First-principles data

| Formula | Symmetry | System | Theory | Remark | Result | measured |
|---|---|---|---|---|---|---|
| NiN₂O₆ | Pa3̄ | neutral V_O defect, 36-atom host supercell | GGA-PBE | - | mean outward NN displacement Δr around the defect -0.056 Å; max. displacement of host atoms 0.151 Å | - |
| GeSi₂ | Cm | neutral V_Si defect (site 2 of 8), 36-atom host supercell | GGA-PBE | - | calculated electronic gap between occupied and empty levels 0.000 eV | - |
| Si3C | R-3m | - | r²SCAN | - | a-axis length 3.429 Å; unit cell dimension c 34.92 Å | - |
| AlB₃N₂P₂ | Imm2 | - | GGA-PBE | - | conduction-band effective mass 0.67 m₀ | - |
| CdZrNi₂In | Cmmm | - | GGA-PBEsol | - | mean density of states in a window of roughly ±0.4 eV centred on E_F 0.617 states/eV per atom | - |
| In2Al5GaN2As6 | Cm | - | PBE+D3(BJ) | doubtful: it includes the strain energy of another functional's geometry | energy of mixing ΔE_mix (reference states: InGa₃NAs₃ and InAl₃NAs₃, both in space group Pmm2) 9.112 meV per atom | - |
| zinc-blende InAs | F4̄3m | (110)-oriented surface, 6.6 Å thick | r²SCAN | - | calculated band-gap energy 0.78 eV | bulk InAs (zinc blende, F-43m): band gap = 0.36 eV |
| NbW | Cmmm | (100)-oriented surface, 9.6 Å thick | GGA-PBEsol | - | mean density of states in a window of roughly ±0.2 eV centred on E_F 1.250 states/eV per atom | - |
| In₃GaAl₄P₆As₂ | Cm | - | GGA-PBE | - | volume per atom 23.5 A^3/atom | - |
| rutile MgF2 | P42/mnm | (100) surface, 4.7 Å film | GGA-PBE | - | CBM depth below vacuum 3.07 eV | - |
| NbMoReS₆ | - | neutral V_S defect (next to 2 Mo and 1 Nb) in a sheet, 27-site supercell, all Δμ = 0 relative to the elemental phases | r²SCAN | - | ΔE_f 2.94 eV | - |
| Co₂NiRuSi₈ | P4/mmm | - | PET-OMat-S (machine-learned potential) | - | volume per atom 13.6 A^3/atom | - |
| RhIrO4 | Cmmm | (100) surface, 9.6 Å film | revPBE | - | work function φ 6.13 eV | - |
| Ag₂CuAl | P3m1 | (112̄0)-oriented surface, 5.7 Å thick | GGA-PBE | - | work function φ 4.17 eV | - |
| Ni₂TlSe₂ | I4/mmm | - | r²SCAN | - | mean density of states in a window of roughly ±0.2 eV centred on E_F 0.915 states/eV per atom | - |
| OsFeNi2B4 | Pm | - | PET-OMat-S (machine-learned potential) | - | enthalpy of formation -0.20 eV/atom | - |
| AgPb | Pm3̄m | (110)-oriented surface, 7.8 Å thick | WC | doubtful: it includes the strain energy of another functional's geometry | specific surface energy 0.57 J m⁻² | - |
| Ga₂LuAlO₆ | R3 | - | MACE-MPA-0 (machine-learned potential) | - | speed of sound (shear waves, polycrystal) 3.354 km s⁻¹; Debye temperature from elastic wave velocities 509.9 K | - |
| 10H-PbI₂ | - | 2D form, layer count 2 | MACE-MPA-0+D3(BJ) (machine-learned potential) | - | cleaving energy 0.19 J m⁻² | - |
| CdTe | - | (110) slab, ca. 12 Å thick, outermost tellurium exchanged for sulfur | HSE06@PBE | - | calculated band-gap energy 1.40 eV | - |
| In₅PAs₄ | Cm | neutral V_As defect (site 3 of 4), 30-atom host supercell | r²SCAN | doubtful | net magnetic moment of the simulation cell (spin only) 0.110 Bohr magnetons; largest on-site spin moment 0.016 Bohr magnetons | - |
| Zn5S4Te | I-4m2 | (100) surface, 6.0 Å film | GGA-PBE | - | ionization potential (IP) 5.05 eV | - |
| InGaAlN₃ | P3m1 | - | GGA-PBEsol | - | calculated band-gap energy 0.81 eV | - |
| GeSe | - | sheet | GGA-PBE | - | calculated band-gap energy 1.14 eV | - |